{"formula": "InGaS2", "case": "sheet", "xc": "PBEsol+SOC", "remark": "doubtful", "E_vac − E_VBM [eV]": 6.53}
{"formula": "L10 NiCu", "sg": "No. 123", "case": "biaxial ε_∥ = +4.5%, (100) plane", "xc": "EAM (force field)", "remark": "without LO-TO splitting", "ω_max(Γ) [cm⁻¹]": 230}
{"formula": "ZnSnO2", "case": "sheet", "xc": "PBEsol", "conduction band minimum below the vacuum level [eV]": 2.61}
{"formula": "BaHgF4", "sg": "No. 166", "xc": "PBE", "calculated minimum direct band gap [eV]": 2.642}